First-principles data

r2SCAN+rVV10 predicts that a surface Rh atom (bonded to 9 Rh, and to Cl of the adsorbate; 0.1 Å above the adsorbate-free surface's top heavy atom; one of 2 alike) beside intact adsorbed SiMe2Cl2 on pristine rhodium (111) substrate (coverage 1.01 per nm²) (remark: at best metastable, as a reacted form is lower) has a shortest Rh-Rh bond distance of 2.68 Å, a length of the longest rhodium–rhodium bond of 2.71 Å and a d(Rh–Cl_ads) of 2.60 Å.